Simulation summary

Formula  Symmetry  System  Theory  Result
SrTcRhSi₂  I4̄m2  -  DFT (PBEsol)  V/N 18 Å³ per atom
Co₂AsO₆  P4₂/mnm  -  DFT (PBE)  net magnetization 0.1 Bohr magnetons per atom
Rb₃FeO₄  Fmm2  -  r2SCAN+U  V/N 20 Å³ per atom
Ra₂GaPaO₆  Fm3̄m  -  DFT (r2SCAN)  formation energy per atom -3.1 eV/atom
BaBeSi2Te6  P1  -  DFT (r2SCAN)  ρ 4.95 g/cm3; energy relative to competing phases 21 meV atom⁻¹; cohesive energy 3.44 eV/atom
ordered Rb₀.₅K₁.₅O  P4̄m2  start: HSE06  G0W0 from HSE06  minimum direct energy gap Eg from HSE06-based G₀W₀ 4.02 eV; difference between the lowest direct and fundamental band gaps (E_dir − Eg) from G₀W₀ on top of HSE06 0.09 eV
K₃Ca₂H₇  I4/mmm  -  DFT (r2SCAN)  V/N 19 Å³ per atom
Na₂MgCo₃O₈  C2/m  -  r2SCAN+U  formation energy per atom -1.5 eV/atom